Computed values

Crystal & Theory & Remark & Result \\
\hline
SnSe2(0001) on Ag2ZnSiS4(010) & r²SCAN+rVV10 & - & work of separation 0.304 J/m²; shortest distance across 2.81 Å; interface dipole -0.307 eV \\
amorphous Mg0.7Al0.3O1.15/GaN interface & r²SCAN with hybrid band edges & a learned potential made the glass & hole barrier 1.50 eV \\